Within DFT-PBE, Al3InO6 (No. 148) (R-3-ordered, unlike-pair fraction 50%) is found to have an E_rel (reference: R3 ordering, 50% unlike pairs) of 22.97 meV per atom.